First-principles data

At the DFT-r2SCAN level, In_Sn in inverse spinel Zn2SnO4 in P4_122, #91 shows a distance from the In atom to its nearest neighbour, O (charge +1) of 2.09 Å, a displacement of the In atom from the lattice site (charge +1) of 0.31 Å, a distance from the In atom to its nearest neighbour, O (charge 0) of 2.11 Å, a displacement of the In atom from the lattice site (charge 0) of 0.01 Å, a distance from the In atom to its nearest neighbour, O (charge -1) of 2.10 Å and a displacement of the In atom from the lattice site (charge -1) of 0.04 Å.

According to DFT-HSE06, In_Ta in Aurivillius-phase SrBi2Ta2O9 in Cmc2_1, #36 has a distance from the In atom to its nearest neighbour, O (charge 0) of 2.08 Å, a displacement of the In atom from the lattice site (charge 0) of 0.10 Å, a distance from the In atom to its nearest neighbour, O (charge -2) of 2.07 Å and a displacement of the In atom from the lattice site (charge -2) of 0.05 Å.

According to DFT-r2SCAN, In_Hf in ordered Hf0.5Zr0.5O2 in P-1, #2 (alloy with an ordered atomic arrangement) (remark: this charge state isn't settled) has a distance from the In atom to its nearest neighbour, O (charge +3) of 2.07 Å and a displacement of the In atom from the lattice site (charge +3) of 0.24 Å.